Computed values

compound, case, functional, remark, result
"fluorinated wurtzite ZnO(10-10), with 11.9 F per nm²", "ligand transfer F* + SiF3Cl → Cl* + SiF4, which hands Cl to a top Zn atom (originally bonded to 4 F and 1 O), 1.34 nm² cell", rev-vdW-DF2//r2SCAN+rVV10, "r2SCAN+rVV10 missed its lab check on barriers; a higher saddle may lie on the way; other bonds change too; the saddle covers only a later part of the step; the saddle may be that of another motion; the surface is metastable, as it has a lower form", E_act relative to an intermediate state 0.46 eV; ΔETS (relative to the separated reactants) 0.20 eV
low-cristobalite SiO2(101) with 4.9 single silanol groups per square nanometre, "reaction O-Mn(C5H5)* + H2O + H2O → O-Mn(OH)* + CpH + H2O (co-reactant's ligand exchange; following O-H* + MnCp2 → O-Mn(C5H5)* + CpH; the grafted Mn is bonded to one O and one OH of the surface), surface supercell of 1.63 nm²", ωB97M-V//r2SCAN+rVV10, r2SCAN+rVV10 missed its lab check on barriers; a higher saddle may lie on the way; a second program differs on some of this step's energies; the reference surface isn't in its lowest form; the reference surface relaxed to a lower form, "forward reaction barrier from the adsorbed state 1.60 eV; energy of the transition state above the separated reactants -0.07 eV; reverse barrier from the adsorbed products 0.88 eV; overall reaction barrier, maximum energy rise from any state to a subsequent state, including product desorption 1.88 eV"
H-covered Ge(111) with one adatom bound to each topmost Ge, "etch step (*Ge)GeF3 + H2O(g) → *GeH + GeF3(OH)(g) (H2O breaking the last Ge-Ge back bond), in-plane cell area of 1.25 nm²", rev-vdW-DF2//r2SCAN+rVV10, r2SCAN+rVV10 missed its lab check on barriers, "ΔE‡ relative to the adsorbed reactants 2.11 eV; ΔETS vs. isolated reactants 1.80 eV; reverse barrier from the adsorbed products 1.27 eV; effective barrier (largest energy rise from an earlier to a later state along the pathway, including desorption) 2.11 eV"
Si(100)-(2×1):H (one H per dimer atom), "reaction Si-H* + Ti(C5Me5)(OMe)3 → Si-Ti(C5Me5)(OMe)2* + MeOH (ligand exchange on a hydrogen-ended surface), simulation cell of area 1.18 nm²", rev-vdW-DF2//r2SCAN+rVV10, not checked against measurements; the saddle may be that of another motion, barrier height ΔE‡ referenced to the adsorbed reactant state 1.15 eV; ΔETS (vs. separated reactants) 0.44 eV; reverse barrier from the adsorbed products 0.03 eV; effective barrier with desorption included (largest climb from any state to a later one along the reaction path) 1.26 eV